First-principles data

Compound	Symmetry	Theory	Result
VMo3	Fm-3m	r2SCAN	density ρ 9.38 g/cm³; energy relative to competing phases 3 meV atom⁻¹; atomization energy per atom 5.49 eV/atom; DOS at EF 0.50 per eV per atom
MgHfN2	I41/amd	r2SCAN	density ρ 8.59 g/cm³; energy relative to competing phases -158 meV atom⁻¹; atomization energy per atom 6.09 eV/atom
GaSiO3	P-31m, no. 162	r²SCAN+rVV10	density ρ 4.26 g/cm³; energy relative to competing phases 45 meV atom⁻¹; atomization energy per atom 5.75 eV/atom
Pd4YLa	F-43m, no. 216	r2SCAN	density ρ 9.34 g/cm³; energy relative to competing phases 96 meV atom⁻¹; atomization energy per atom 4.87 eV/atom; DOS at EF 0.26 per eV per atom